Computed values

formula, system, method, remark, result
Zn(CH₃)₂···SiH₃N(CH₃)₂ reactant complex on the gas-phase ligand-exchange pathway to Zn(N(CH₃)₂)(CH₃) + SiH₃CH₃, singlet, PBE0-D3(BJ)//ωB97X-D3(BJ), not checked against measurements, relative enthalpy at 298 K (vs. separated reactants) -25.6 kJ/mol
amorphous SiO2 with 4.1 OH per nm², "reaction SiMe(NMe2)3 → SiC7H21N3(H)* (in which the surface's O-H bond parts, with what it took from the surface in brackets; SiMe(NMe2)3 = tris(dimethylamino)(methyl)silane), 1.45 nm² cell", r2SCAN+rVV10, one patch of a glass that a learned potential made; the reference surface relaxed to a lower form; the slab has a lower form, Bader charge of the reacting O atom at the transition state -1.50 e; Bader charge of the reacting H atom at the transition state 0.58 e; Bader charge of the reacting N atom at the transition state -1.45 e
non-crystalline In-Zn oxide of metal composition In:Zn = 1:5, "Zn atom (bonded to 4 O; 3.07 Å from the defect) at interstitial H (charge -1; as a hydroxyl; nearest metals Zn at 2.3 Å, Zn at 2.3 Å, Zn at 2.6 Å, Zn at 2.7 Å and Zn at 2.9 Å)", r2SCAN, "not checked against measurements; a learned potential made the glass; it may ionize in a larger cell; metals trap two of the electrons, and in HSE06 such forms are almost never as stable as charge +1; without the cell's charged background, about 0.2 eV higher per unit of positive charge; with the core hole its sign may differ", initial-state Zn 1s binding energy relative to the average for zinc in the defect-free film 0.08 eV; initial-state ΔBE(Zn 1s) vs. the same atom without the defect -0.17 eV
neutral O atom interacting with a neutral Ag atom in vacuum, "lowest electronic state found, the interaction energy over the bare nuclei's repulsion", scalar-relativistic r2SCAN, not checked against measurements, screening function at r = 1.1 Å 0.00606; screening function at r = 1.2 Å 0.00382; screening function at r = 1.3 Å 0.00224; screening function at r = 1.4 Å 0.00114; screening function at r = 1.5 Å 0.000385; screening function at r = 1.6 Å -0.000119